Formula  Symmetry  Case  Theory  Surface formation energy [J/m2]  measured
scandium nickel silicide ScNi₂Si₂  I4/mmm  (100) surface plane, slab thickness = 5.7 Å  PET-OMat-S (machine-learned potential)  1.80  -
platinum palladium silicide PtPd₅Si₃  Amm2  (010) surface plane, slab thickness = 22.4 Å  DFT (PBE)  1.38  -
rutile TiO₂  -  (110) surface plane, slab thickness = 9.7 Å  DFT (PBEsol)  0.85  TiO2 (rutile, P42/mnm): mean surface energy 2.2 J/m² (calorimetry)
2H-CuGaO2  P63/mmc  (11-20) surface, 4.5 Å film  SevenNet-l3i5 (machine-learned potential)  0.90  -